First-principles data

| Crystal | Symmetry | System | Theory | Remark | Result |
|---|---|---|---|---|---|
| CaSe(100) [Fm-3m]/HfO2(111) [Fm-3m] junction | - | - | r²SCAN+rVV10 with HSE06 band edges | - | valence-band edge of the film above that of the substrate 2.34 eV; conduction-band edge of the film above that of the substrate -0.243 eV |
| Sr2PdO3(001) [Immm] on CdZnTe2(100) [P-4m2] [zincblende (110)] | - | - | r²SCAN+rVV10 | - | ideal work of separation 0.409 J/m2; minimum interfacial distance 2.27 Å; interface dipole potential -1.99 eV |
| P4/nmm LaSF(001) on P4/nmm PrSF(001), fit 2 | - | - | r²SCAN+rVV10 with HSE06 band edges | 4f levels left out | valence-band edge of the film above that of the substrate -0.150 eV; conduction-band edge of the film above that of the substrate 0.126 eV |
| L12 YAl3 | Pm-3m | (210) surface | r²SCAN | - | workfunction 3.39 eV |
| bilayer SrCl2(H2O)2 | - | - | r²SCAN+rVV10 | this method failed a lab check: normal stiffness | interlayer normal stiffness 94.8 GPa/nm |
| bilayer with CF on top of PtS2 | - | - | r²SCAN+rVV10 with HSE06 band edges | this method failed a lab check: barrier for holes | valence-band edge of the bottom layer above that of the top layer 2.07 eV |
| Hf2S(10-12) [P6_3/mmc]/AgInO2(01-12) [R-3m] | - | - | r²SCAN+rVV10 with HSE06 band edges | this method failed a lab check: a barrier's change between two metals on one substrate | electron barrier height -0.200 eV; hole barrier height 1.82 eV |
| SrTl(100) [Pm-3m] on CuPN2(110) [I-42d], coincidence cell 3 | - | - | r²SCAN+rVV10 | this method failed a lab check: work of separation | ideal work of separation 2.39 J/m2 |
| WN(10-10) [P-6m2] on NaInSe2(10-14) [R-3m] | - | - | r²SCAN+rVV10 | this method failed a lab check: work of separation | ideal work of separation 0.470 J/m2 |
| TiB2(10-12) [P6/mmm]/MgSb2O6(001) [P4_2/mnm] | - | - | r²SCAN+rVV10 with HSE06 band edges | this method failed a lab check: a barrier's change between two metals on one substrate | electron barrier height -0.0498 eV; hole barrier height 3.32 eV |
| Ni(100) [Fm-3m] on RuSi(100) [P2_13] | - | - | r²SCAN+rVV10 | this method failed a lab check: work of separation | ideal work of separation 4.32 J/m2 |
| P4/mbm Hf3Ge2(110) on Fm-3m NaBr(110) | - | - | r²SCAN+rVV10 | - | minimum interfacial distance 2.72 Å; interface dipole potential 2.13 eV |